Calculated properties

SnSiO4 [Cmmm], (010) surface, 16.1 Å film
functional: DFT (PBEsol)
ionization energy: 7.2 eV

orthorhombic GaAl₄As₅ [Imm2, #44], neutral vacancy on the arsenic sublattice (next to 4 Al), 30-atom cell, chemical potentials of the pure elements
functional: PBE+D4
remark: doubtful: it includes the strain energy of another functional's geometry
formation energy E_f: 4.1 eV